Calculated properties

harmonic transition-state theory on rev-vdW-DF2 predicts that the reaction H2* → 2 H* on Al-terminated θ-CuAl2(001) precovered with 9.6 Cl per nm² (1.46 nm² surface supercell) (remark: this method missed its lab check on clean surfaces' barriers; the surface itself rearranges; the layer has a lower arrangement that the search missed; the saddle has no imaginary mode on a rigid slab; may include a further rebuilding of the surface; DFT didn't follow the whole path) has a log10(k1/s⁻¹), forward step, T = 200 °C of 0.4, a log10(k1/s⁻¹), forward step, T = 300 °C of 2.1, a log10(k1/s⁻¹), forward step, T = 400 °C of 3.3 and a lg(k_rev/s⁻¹) at 300 °C, site-normalised, unit coverages of 1.6.
harmonic transition-state theory on RPBE//rev-vdW-DF2 gives the decomposition of surface-bound CHCH2CHC to surface-bound CCH2CHC and hydrogen adatom on Ir(211) a log10(k1/s⁻¹), forward step, T = 200 °C of 11.2, a log10(k1/s⁻¹), forward step, T = 300 °C of 11.6, a log10(k1/s⁻¹), forward step, T = 400 °C of 11.8 and a lg(k_rev/s⁻¹) at 300 °C, site-normalised, unit coverages of 5.4.
harmonic transition-state theory on RPBE//rev-vdW-DF2 predicts that the reaction MoH2Cp2* + H* → MoH2(Cp)* + CpH* on Si-terminated Mo3Si(110) (remark: the saddle is only one stage's, and another may be higher; DFT didn't follow the whole path) has a log₁₀(k1/s⁻¹), forward step, per site with θ = 1 for each adsorbed reactant, T = 200 °C of 5.7, a log₁₀(k1/s⁻¹), forward step, per site with θ = 1 for each adsorbed reactant, T = 300 °C of 7.0, a log₁₀(k1/s⁻¹), forward step, per site with θ = 1 for each adsorbed reactant, T = 400 °C of 7.9 and a lg(k_rev/s⁻¹) at 300 °C, site-normalised, unit coverages of -5.3.
harmonic transition-state theory on rev-vdW-DF2 gives the elementary step H2O* → OH* + H* on O-covered Ru(0001) with 11.8 preadsorbed O atoms per nm² (1.02 nm² surface supercell) (remark: this method missed its lab check on clean surfaces' barriers; the layer rearranges into a higher form than its reference, and a lower one may exist) a log10(k1/s⁻¹), forward step, T = 200 °C of 1.2, a log10(k1/s⁻¹), forward step, T = 300 °C of 3.2 and a log10(k1/s⁻¹), forward step, T = 400 °C of 4.7.